DFT results

orthorhombic Ti3GaC(010) (Cmcm), terminated by half a plane of Ga, with 2 Ti beneath
functional: r2SCAN
tensile surface stress averaged over directions: 2.3 N/m

Ba2CuF6 (Cmce), (311) surface, ending in F over 2 F
functional: r2SCAN
tensile surface stress averaged over directions: 0.7 N/m

hexagonal MnNiGe (P63/mmc), (10-10) surface, ending in NiGe over 2 Mn
functional: r2SCAN
tensile surface stress averaged over directions: 3.6 N/m

tetragonal SrAu4Cd2(211) (I4/mmm), Au-terminated, with Cd beneath
functional: r2SCAN
tensile surface stress averaged over directions: 0.3 N/m

Ba3Ta2VO9 (P-3m1), (01-12) surface, ending in half a plane of O over BaTaO
functional: r2SCAN+U
tensile surface stress averaged over directions: 0.5 N/m

monoclinic SrBi2O4(60-1) (C2/m), Bi-terminated, with O (out of 4 O), half a plane of O, Bi, Sr, Bi, half a plane of O, 3 O (out of 4 O), Bi and Sr beneath
functional: r2SCAN+rVV10
tensile surface stress averaged over directions: 0.2 N/m

MnPt4Zn3 (I4/mmm), (114) surface, ending in MnPt4Zn3 over MnPt4Zn3
functional: r2SCAN
tensile surface stress averaged over directions: 2.9 N/m

tetragonal Sr2RhO4(103) (I4_1/acd), terminated by SrO (out of Sr2RhO2), with O, SrRhO (out of Sr2RhO2), O, O, Sr2RhO2, O, O, Sr2RhO2 and O beneath
functional: r2SCAN
tensile surface stress averaged over directions: 0.4 N/m